Simulation summary

γ-CuTi-type AgTi(100) surface, 8.6-Å-thick slab; PBEsol; work function Φ: 3.72 eV
Al2Ba3Si2(010) surface (space group Immm), 10.2-Å-thick slab; PBE; work function Φ: 2.74 eV
CuTe, two-dimensional crystal; PBEsol; work function Φ: 4.46 eV
RhSi, (010)-oriented film, ~9 Å thick, outermost Rh replaced by Ir; PBEsol; work function Φ: 4.80 eV